Computed values

According to HISS, an O vacancy with added 2 H near the interface of Al2O3 on cation-terminated In0.5Ga0.5As(001) (0.1 Å into the In0.5Ga0.5As from interface 1, the upper cation-terminated (001) face of In0.5Ga0.5As against Al2O3) (remark: one site in one model; shallow levels aren't counted) has a stable charge with the Fermi level at the VBM of In0.5Ga0.5As of 2 e and a stable charge with the Fermi level at the CBM of In0.5Ga0.5As of 0.00 e.